First-principles data

Formula  Space group  System  experiment  Theory  Result
LaInSb  C2/m  no spin  -  r²SCAN+rVV10  density 6.51 g/cm³; cohesive energy 4.18 eV/atom; states at Fermi level 0.256 per eV per atom
Hf$_5$Te$_2$  I4/mmm  -  -  r²SCAN+D4  density 11.12 g/cm³; energy above competing phases 28 meV/atom; states at Fermi level 0.44 per eV per atom
NaAlSnP2  P3m1  -  -  r²SCAN+rVV10  density 3.12 g/cm³; cohesive energy 3.57 eV/atom
SnZrLu  P4/nmm  -  -  r2SCAN  density 8.45 g/cm³; energy above competing phases -25 meV/atom; cohesive energy 5.07 eV/atom; states at Fermi level 0.49 per eV per atom
NiTi7V7O24(PO4)  P1  -  -  HSE06  density 3.86 g/cm³; energy above competing phases 68 meV/atom
cesium tin bromide  Pnma  -  -  r²SCAN+rVV10  density 4.58 g/cm³; cohesive energy 3.10 eV/atom
SnCdCu$_2$Se$_3$S  Cm  -  -  r²SCAN+rVV10  density 5.58 g/cm³; energy above competing phases 15 meV/atom; cohesive energy 3.47 eV/atom
Re$_2$Nb$_3$TiB$_4$  Pmm2  -  -  r2SCAN  density 10.25 g/cm³; energy above competing phases 115 meV/atom; cohesive energy 7.06 eV/atom; states at Fermi level 0.46 per eV per atom
Ni$_4$ZnO$_5$  C2/m  -  -  r²SCAN+U  density 6.81 g/cm³; energy above competing phases 25 meV/atom
FeZrSb  F$\bar{4}$3m  -  -  r2SCAN  density 7.60 g/cm³; energy above competing phases 117 meV/atom; cohesive energy 4.73 eV/atom; states at Fermi level 0.38 per eV per atom
MgCaBaH$_6$  R3  -  -  r2SCAN  density 2.43 g/cm³; energy above competing phases 131 meV/atom; cohesive energy 2.64 eV/atom
NiMg$_3$O$_4$  Cm  -  -  r²SCAN+U  density 3.42 g/cm³; energy above competing phases 217 meV/atom
SnCs$_2$Se$_2$S  C2/m  -  -  r²SCAN+rVV10  density 4.21 g/cm³; energy above competing phases 2 meV/atom; cohesive energy 3.38 eV/atom
lanthanum cobaltite  P$\bar{1}$  -  LaCoO3 (perovskite, R-3c): density 7.3 g/cm³ (from unit-cell volume)  r²SCAN+U  density 7.11 g/cm³
CdBeSe2  Pna21  -  -  r2SCAN  density 5.22 g/cm³; energy above competing phases 26 meV/atom; cohesive energy 3.31 eV/atom
IrSn$_2$O$_6$  Cmmm  -  -  r2SCAN  density 8.35 g/cm³; energy above competing phases 49 meV/atom; cohesive energy 4.92 eV/atom; states at Fermi level 0.13 per eV per atom